First-principles data

compound, symmetry, case, functional, mean nearest-neighbour distance [Å], slab thickness d between the centres of the outermost atoms [Å], shortest interatomic distance [Å]
orthorhombic CaMgSi (010) surface, No. 62, 11.0-Å-thick slab, DFT-PBEsol, 2.784, 9.154, 2.627
trigonal ZrWC (11-20) surface, No. 156, 6.2-Å-thick slab, DFT-PBEsol, 2.092, 4.886, 1.985